DFT results

Within r2SCAN meta-GGA, tetragonal MgRhSn4 [I4/mcm, #140] is found to have a cell volume per atom of 22 Å³/atom.
BaPtSi [P213] was studied in r2SCAN meta-GGA, where its electronic density of states at the Fermi level N(EF) equals 0.21 per eV per atom.
Within r2SCAN + spin-orbit coupling, monoclinic SrGeO3 (strontium metagermanate) [P2_1/c, #14] is found to have a hole-band spin splitting of 0.00 meV, a valence-band spin-splitting strength αv of 0.00 eV Å, a CB spin splitting of 0.00 meV and a conduction-band spin-splitting constant α of 0.00 eV Å.
Tl2CaMnBr6 [R-3] was studied in r2SCAN+U+rVV10, where its m*_DOS (electrons) equals 0.75 m₀, its effective density of states at the conduction band edge at 300 K equals 1.6e+19 cm⁻³, its energy separation to the next conduction band of the same spin equals 0.23 eV, its mh equals 2.7 m₀, its density of states effective mass of holes equals 6.3 m₀ and its effective density of states in the valence band at 300 K equals 4e+20 cm⁻³.
tetragonal Y2MgGa [P4/mmm, #123] was studied in r2SCAN meta-GGA, where its bare intraband plasma frequency ħω_p equals 2.97 eV, its position of the lowest plasmon resonance equals 12.71 eV, its −ε1/ε2 at 633 nm equals 0.20, its solar energy absorption of an opaque layer equals 42 %, its T_vis of a 10 nm film equals 26 % and its width of the hyperbolic region equals 0.00 eV.
K6HF5 [C2/m] was studied in r2SCAN meta-GGA, where its average QTAIM charge of K equals 0.85 e, its average QTAIM charge of H equals -0.76 e and its average QTAIM charge of F equals -0.87 e.
orthorhombic ordered BaIn0.5Ga1.5 [Fmmm, #69] was studied in r2SCAN meta-GGA, where its formation energy equals -0.6 eV atom⁻¹.
cubic Fr2CuAsCl6 [Fm-3m, #225] was studied in r2SCAN+rVV10, where its calculated minimum direct energy gap equals 1.65 eV, its bandgap calculated with spin–orbit coupling (SOC) equals 0.65 eV and its calculated minimum vertical band gap in the presence of SOC equals 1.58 eV.
monoclinic KTlIn2I4 [P2/m, #10] was studied in r2SCAN + spin-orbit coupling, where its hole-band spin splitting equals 0.00 meV, its valence-band spin-splitting strength αv equals 0.00 eV Å, its CB spin splitting equals 0.00 meV and its conduction-band spin-splitting constant α equals 0.00 eV Å.
Within r2SCAN shifted to the HSE06 gap, rhombohedral K3Cu3P2 [R-3m, #166] is found to have a RI (long-wavelength limit) of 2.60, a high-frequency dielectric constant of 6.78, a refractive index at 589 nm of 3.33, an optical anisotropy Δn in the long-wavelength limit of 0.248, a birefringence Δn at 589 nm of 0.899 and a threshold energy for direct absorption of 1 per micrometer of 2.10 eV.
tetragonal Y2Sc2Ge2C [I4/mmm, #139] was studied in r2SCAN meta-GGA, where its Ge-site Vzz equals -2.50 ×10²¹ V/m², its quadrupole asymmetry parameter for germanium equals 0.00, its magnitude of the Ge quadrupole coupling constant equals 11.9 MHz, its Ge NQR frequency ν_NQR (highest line) equals 1.98 MHz, its C-site Vzz equals 1.00 ×10²¹ V/m² and its quadrupole asymmetry parameter for carbon equals 0.00.
Ag2ScZr2S6 [P-31m] was studied in r2SCAN meta-GGA, where its Ag-site Vzz equals -0.96 ×10²¹ V/m², its quadrupole asymmetry parameter for silver equals 0.00, its Sc-site Vzz equals -0.74 ×10²¹ V/m², its quadrupole asymmetry parameter for scandium equals 0.00, its magnitude of the Sc quadrupole coupling constant equals 3.96 MHz and its Sc NQR frequency ν_NQR (highest line) equals 0.848 MHz.
As measured, Al2SiO5 (P-1) has a refractive index of 1.72 (kyanite, at 589 nm, mineral) and a size of the birefringence of 0.016 (kyanite, single crystal, at 589 nm, maximum birefringence). Within r2SCAN shifted to the HSE06 gap, kyanite (Al2SiO5) is found to have a RI (long-wavelength limit) of 1.67, a high-frequency dielectric constant of 2.80, a refractive index at 589 nm of 1.68, an optical anisotropy Δn in the long-wavelength limit of 0.016, a birefringence Δn at 589 nm of 0.017 and an Abbe number Vd of 94.
tetragonal Mg2Ir4In2B [I4/mmm, #139] was studied in r2SCAN meta-GGA, where its interband ε2 at 3 eV equals 10 and its interband ε2 at 5 eV equals 8.6.
LaRh2GaSb [P4/nmm] was studied in r2SCAN meta-GGA, where its magnitude of the Ga quadrupole coupling constant equals 2.51 MHz, its Ga NQR frequency ν_NQR (highest line) equals 1.25 MHz, its Sb-site Vzz equals -3.77 ×10²¹ V/m², its quadrupole asymmetry parameter for antimony equals 0.00, its magnitude of the Sb quadrupole coupling constant equals 49.6 MHz and its Sb NQR frequency ν_NQR (highest line) equals 14.9 MHz.
monoclinic Tl2Au2PuSe4 [C2/m, #12] was studied in r2SCAN+rVV10, where its number of 5f electrons per plutonium atom in filled states equals 5.2, its occupied Pu 5f band center relative to the valence band maximum equals -1.46 eV, its number of 4p electrons per selenium atom in filled states equals 4.4 and its occupied Se 4p band center relative to the valence band maximum equals -2.78 eV.